Simulation summary

Calculations on Ca3(SO4)3·2H2O [#5] with r2SCAN+SOC yield a SOC-corrected r2SCAN band gap of 6.68 eV. Calculations on K4ZnP2S8 [#2] with r2SCAN+SOC yield a SOC-corrected r2SCAN band gap of 2.76 eV.